Simulation summary

## Hf2ZrNiPd3As4 in Pm, electrons
r2SCAN + spin-orbit coupling results
remark: The undoped crystal's own electrons and holes change the coefficient by 10 μV/K or more up to 10²⁰ per cm³ at 300 K, up to 10²¹ at 600 K and up to 10²¹ at 900 K, and the second set's often at heavier doping and lower temperature too. Those values, of which some even have their sign reversed, hang on the overlap, and on giving electrons and holes the same relaxation time. r2SCAN can close a real gap. HSE06 gives these bands no gap
(S²σ/τ)_max at T = 300 K: 1.5 ×10¹⁰ W/(m K² s)
(S²σ/τ)_max at T = 600 K: 5.2 ×10¹⁰ W/(m K² s)
(S²σ/τ)_max at T = 900 K: 5.9 ×10¹⁰ W/(m K² s)

## potassium hexafluorogermanate in P3̄m1, trigonal, conduction electrons
r2SCAN + spin-orbit coupling results
(S²σ/τ)_max at T = 300 K: 3.4 ×10¹⁰ W/(m K² s)
(S²σ/τ)_max at T = 600 K: 9.2 ×10¹⁰ W/(m K² s)
(S²σ/τ)_max at T = 900 K: 16 ×10¹⁰ W/(m K² s)

## bulk Janus 3R-molybdenum sulfide selenide, holes in the valence band
HSE06 + spin-orbit coupling results
highest power factor normalised by the relaxation time at 600 K with a Seebeck coefficient of magnitude no less than 100 microvolts per K: 10 ×10¹⁰ W/(m K² s)
highest power factor normalised by the relaxation time at 900 K with a Seebeck coefficient of magnitude no less than 100 microvolts per K: 23 ×10¹⁰ W/(m K² s)

## BaSr₂Sb₂ (barium strontium antimonide) in P3̄m1, trigonal, conduction electrons
HSE06 + spin-orbit coupling results
(S²σ/τ)_max at T = 300 K: 9.6 ×10¹⁰ W/(m K² s)
(S²σ/τ)_max at T = 600 K: 26 ×10¹⁰ W/(m K² s)
(S²σ/τ)_max at T = 900 K: 41 ×10¹⁰ W/(m K² s)

## HgAgPS₄ in Pc, monoclinic, conduction electrons
HSE06 + spin-orbit coupling results
highest power factor normalised by the relaxation time at 300 K with a Seebeck coefficient of magnitude no less than 100 microvolts per K: 2.2 ×10¹⁰ W/(m K² s)
highest power factor normalised by the relaxation time at 600 K with a Seebeck coefficient of magnitude no less than 100 microvolts per K: 5.8 ×10¹⁰ W/(m K² s)
highest power factor normalised by the relaxation time at 900 K with a Seebeck coefficient of magnitude no less than 100 microvolts per K: 11 ×10¹⁰ W/(m K² s)

## ScInSe₃ (scandium indium selenide) in Cmc2₁, orthorhombic, conduction electrons
HSE06 + spin-orbit coupling results
(S²σ/τ)_max at T = 300 K: 13 ×10¹⁰ W/(m K² s)
(S²σ/τ)_max at T = 600 K: 26 ×10¹⁰ W/(m K² s)
(S²σ/τ)_max at T = 900 K: 38 ×10¹⁰ W/(m K² s)

## AgCuGa₂O₄ (silver copper gallium oxide) in P6̄m2, hexagonal, conduction electrons
r2SCAN + spin-orbit coupling results
remark: The undoped crystal's own electrons and holes change the coefficient by 10 μV/K or more up to 10¹⁸ per cm³ at 600 K and up to 10¹⁹ at 900 K, and the second set's often at heavier doping and lower temperature too. Those values hang on the gap, and on giving electrons and holes the same relaxation time. r2SCAN usually makes a gap too narrow. HSE06 gives these bands a gap of 1.64 eV
(S²σ/τ)_max at T = 300 K: 2.9 ×10¹⁰ W/(m K² s)
(S²σ/τ)_max at T = 600 K: 7.7 ×10¹⁰ W/(m K² s)
(S²σ/τ)_max at T = 900 K: 12 ×10¹⁰ W/(m K² s)

## hemimorphite (Zn₄Si₂O₇(OH)₂·H₂O), conduction electrons
r2SCAN + spin-orbit coupling results
(S²σ/τ)_max at T = 300 K: 2.7 ×10¹⁰ W/(m K² s)
(S²σ/τ)_max at T = 600 K: 7.6 ×10¹⁰ W/(m K² s)
(S²σ/τ)_max at T = 900 K: 14 ×10¹⁰ W/(m K² s)